DFT results

Calculations on Au1 B4 Ba2 Ir2 Rh1 (space group C222) with HSE06 yield a density of electronic states g(E) within roughly 0.2 eV on either side of the Fermi level of 0.270 states/eV per atom, an isotropic shear modulus μ (Hill approximation) of 63.36 GPa, an E$_{Hill}$ of 157.3 GPa, a Poisson's ratio (Hill) of 0.241, a longitudinal sound velocity v$_{l}$ (polycrystalline) of 4.440 km s⁻¹ and a shear sound speed (polycrystalline) of 2.593 km s⁻¹. With PBEsol+D3(BJ), we obtain for Bi2 O4 Sr1 (space group R$\bar{3}$m) (+4.5% uniaxial strain along [11-20]) a ΔE vs. the undeformed cell of 4.122 meV per atom and a longitudinal stress in uniaxial tension (+) or compression (−) of 1.540 GPa.